Simulation summary

Calculations on YSc2Cu in Cmcm with rMS-RPBEl yield an electronic DOS in a window of about ±0.4 eV centered on the Fermi energy of 1.059 states/eV per atom. With HISS, we obtain for Hf₅Te₄ in I4/m an electronic DOS in a window of about ±0.4 eV centered on the Fermi energy of 0.429 states/eV per atom. Calculations on the v_{Al}⁰ defect in VAl₁₂ in Im3̄ (52-atom simulation cell) with HSE06 yield an electronic DOS in a window of about ±0.4 eV centered on the Fermi energy of 0.328 states/eV per atom, a spin polarization near the Fermi level of -22.99 % and a maximum local spin moment of 2.112 Bohr magnetons. Calculations on the As_{V} defect in A15 V₃Ge in Pm3̄n (1 out of 24) with r²SCAN+SOC yield an electronic DOS in a window of about ±0.4 eV centered on the Fermi energy of 0.917 states/eV per atom.